With CHGNet 0.3.0 (machine-learned potential), we obtain for TaSi [Fm-3m] (remark: without LO-TO splitting) a highest zone-center phonon frequency of 386 cm⁻¹.
With PBE+D3(BJ), we obtain for ZrTiSe2Te2 [P2/m] ((001) biaxial strain, ε = -1.6%) a density of states within about 0.2 eV of the Fermi level of 0.306 states/eV per atom, an energy relative to the unstrained cell of 4.081 meV/atom and a mean in-plane stress, positive in tension of -1.416 GPa.
With rev-vdW-DF2, we obtain for TaHfSe4 [P-6m2] a density of states within about 0.2 eV of the Fermi level of 0.500 states/eV per atom, a shear modulus (Hill average) of 24.80 GPa, a Young's modulus (Hill average) of 62.47 GPa, an elastic constant C11 of 134.8 GPa, an elastic constant C12 of 60.13 GPa and an elastic constant C13 of 10.29 GPa.
With PBE+D3(BJ), we obtain for indium monophosphide (uniaxial strain ∥ [001]: +2.4%) a lowest optical phonon at the zone centre (negative if imaginary) of 291.5 cm⁻¹.